DFT results

According to DFT (LDA), a sheet of Ta2Se (space group P4/nmm) (1 layer) (remark: doubtful: it includes the strain energy of another functional's geometry) has an enthalpy of formation of -0.43 eV atom⁻¹.
According to SevenNet-0 (machine-learned potential), Rh2KP2 (space group #139) has an enthalpy of formation of -0.76 eV atom⁻¹.
At the DFT (r2SCAN) level, V3Sc2O8 (space group #12) shows an enthalpy of formation of -3.12 eV atom⁻¹.
According to DFT (r2SCAN), Al2CdZnCu4Te8 (space group #38) has an enthalpy of formation of -0.36 eV atom⁻¹.
At the DFT (r2SCAN) level, TaSr2NO3 (space group #63) shows an enthalpy of formation of -2.80 eV atom⁻¹.
According to DFT-PBEsol, CrBaS3 (space group #194) has an enthalpy of formation of -1.28 eV atom⁻¹.
At the DFT-PBEsol level, Bi2S3 (space group #167) shows an enthalpy of formation of -0.36 eV atom⁻¹. In the lab, Bi2S3 (Pnma) shows a formation enthalpy of -143 kJ/mol (298 K).
At the DFT-PBEsol level, MnHf3Sc3TeSe (space group #174) shows an enthalpy of formation of -0.66 eV atom⁻¹.
According to DFT-PBEsol, ZrMgO3 (space group #161) has an enthalpy of formation of -3.19 eV atom⁻¹.
According to DFT-PBEsol, ZnSrSi (space group #194) has an enthalpy of formation of -0.46 eV atom⁻¹.
At the hybrid DFT (HSE06) level, NiLa2 (space group #12) (remark: doubtful: it includes the strain energy of another functional's geometry) shows an enthalpy of formation of -0.17 eV atom⁻¹.
At the r²SCAN+rVV10 level, a sheet of MnAsSe4 (space group #12) (1 layer) (remark: doubtful: it includes the strain energy of another functional's geometry) shows an enthalpy of formation of -0.26 eV atom⁻¹.